Calculated properties

Formula	Space group	Method	Remark	E_mix (ref. KCl2 and RbCl2, both C2/m) [meV/atom]
ordered Rb0.75K0.25Cl2	No. 1	HSE06 hybrid DFT	doubtful: it includes the strain energy of another functional's geometry	2.782